First-principles data

InGa3N4 [P-4m2, no. 115], under biaxial strain of +2.4% in the (001) plane, other dimensions fixed
functional: SevenNet-l3i5 (machine-learned potential)
strain energy per atom: 15.35 meV per atom
average in-plane normal stress (+ tensile, − compressive): 7.657 GPa

Sb2STe2 [R3m, no. 160], (0001)-plane biaxial strain: -0.5%
functional: DFT (LDA)
frequency of the lowest Γ-point optical mode (negative values denote imaginary frequencies): 54.40 cm⁻¹

Al2GaAs3 [I-4m2], +2% biaxial strain in the (110) plane
functional: SevenNet-l3i5 (machine-learned potential)
frequency of the lowest Γ-point optical mode (negative values denote imaginary frequencies): 83.89 cm⁻¹

Mg4SSe2Te [P3m1, no. 156]
functional: PET-MAD-S 1.6 (machine-learned potential)
frequency of the lowest Γ-point optical mode (negative values denote imaginary frequencies): 38.99 cm⁻¹

Ga3SbPAs [P3m1]
functional: PET-OMAD-S+D3(BJ) (machine-learned potential)
frequency of the lowest Γ-point optical mode (negative values denote imaginary frequencies): 43.17 cm⁻¹

Y3Co6Ga2 [Im-3m, no. 229]
functional: DFT-PBE
atomic volume: 15.9 Å³ per atom

NiCuAl [Cm, no. 8], uniaxial strain ∥ [001]: -2.4%
functional: DFT-PBE
lattice constant a: 10.96 Å
cell length b: 2.712 Å
c-axis lattice parameter: 5.078 Å
density: 6.731 g/cm^3
mean nearest-neighbor separation: 2.474 Å
d_min(Ni–first shell): 2.455 Å

Hf2SSe3 [P3m1, no. 156], under biaxial strain of +2% in the (0001) plane, other dimensions fixed
functional: r2SCAN+rVV10
remark: without LO-TO splitting
highest phonon wavenumber at q = 0 (without LO–TO splitting): 293 cm⁻¹

BiScSe2Te, ultrathin sheet
functional: revTPSS
ionization energy: 5.93 eV

LiNbO3 [C2/m, no. 12]
functional: HSE06@PBE
calculated energy gap: 5.61 eV
experiment: LiNbO3 (R3c): band gap = 4.0 eV (approximate value)

hcp Li [P6_3/mmc, no. 194]
functional: optB88-vdW
DOS near EF (about ±0.2 eV): 0.487 states/eV per atom
average electron speed at the Fermi level: 7.655 10⁵ m/s

SrCaTi2O6 [Imm2, no. 44]
functional: SevenNet-0 (machine-learned potential)
atomic volume: 11.9 Å³ per atom

InGaS3 [Cm, no. 8]
functional: LAK
remark: doubtful: it includes the strain energy of another functional's geometry
formation energy: -0.76 eV/atom

InCu2GaO4 [P-3m1, no. 164]
functional: HSEsol
calculated lowest direct band-gap energy E_dir: 2.946 eV

Co3Ge2S2 [R-3m], +1.2% uniaxial strain along [0001]
functional: DFT-PBEsol
lattice constant a: 5.081 Å
c-axis lattice parameter: 12.45 Å
density: 6.914 g/cm^3
mean nearest-neighbor separation: 2.243 Å
d_min(Co–first shell): 2.124 Å
longest center-to-vertex distance in the Co coordination polyhedron: 2.124 Å

SnGeO4 [P2_1/c, no. 14], under biaxial strain of +1.6% in the (001) plane, other dimensions fixed
functional: DFT-PBEsol
frequency of the lowest Γ-point optical mode (negative values denote imaginary frequencies): 56.12 cm⁻¹

In4NPAs2 [Pm], Pm order with 46% unlike pairs
functional: WC
remark: doubtful: it includes the strain energy of another functional's geometry
ΔE relative to the Pm ordered structure (62% unlike pairs): 19.67 meV per atom

KMg2Ga [F-43m]
functional: DFT-PBEsol
remark: doubtful
mean nearest-neighbor separation: 3.205 Å

Co2RuPdSi8 [Pmm2, no. 25]
functional: DFT (r2SCAN)
atomic volume: 13.8 Å³ per atom

Sr2RuNbO6 [I4/m, no. 87], under biaxial strain of +1.5% in the (001) plane, other dimensions fixed
functional: DFT-PBEsol
net spin moment: 0.10 Bohr magnetons per atom

InGaTeSe [P2/m, no. 10], uniaxial strain ∥ [001]: -0.8%
functional: DFT-PBE
atomic volume: 26.5 Å³ per atom

Nb3TaC3Si [P3m1, no. 156]
functional: MACE-MPA-0 (machine-learned potential)
bulk modulus B0: 258 GPa

BaAg2ZrTe4 [Cmm2, no. 35], P = 4 GPa
functional: HSE06@PBE
calculated lowest direct band-gap energy E_dir: 1.686 eV

NbWMo2Se8 [Pmm2, no. 25]
functional: PBE+D3(BJ)
remark: doubtful
DOS near EF (about ±0.4 eV): 0.262 states/eV per atom

ThIr2Si2 [P4/nmm, no. 129]
functional: DFT (r2SCAN)
atomic volume: 17.3 Å³ per atom

IrNiSi [P63/mmc]
functional: DFT-PBEsol
D(EF): 0.563 states/eV per atom

GeZrSi2O8 [I-4m2], on the lattice of NbZrSi2O8
functional: DFT-PBEsol
mean nearest-neighbor separation: 1.724 Å
mean Ge-site bond distance (CN = 8): 2.141 Å

SnS2, ultrathin sheet, biaxial strain ε∥ = +4.5%
functional: HSE06@PBE
calculated lowest direct band-gap energy E_dir: 2.618 eV

MgTeO4 [Cmcm, no. 63]
functional: MACE-MPA-0 (machine-learned potential)
formation energy: -1.64 eV/atom

Sc3Al2N5 [Immm]
functional: PET-OMat-S (machine-learned potential)
atomic volume: 10.3 Å³ per atom

Zn7S4Se3 [R3m], R3m order with 43% unlike pairs
functional: PET-MAD-S 1.6 (machine-learned potential)
atomic volume: 20.9 Å³ per atom

SrGaGeH [P3m1, no. 156], under biaxial strain of +2% in the (10-10) plane, other dimensions fixed
functional: PBE+rVV10L
remark: doubtful: the gap is so narrow that the bands may be crossed or inverted
calculated lowest direct band-gap energy E_dir: 0.138 eV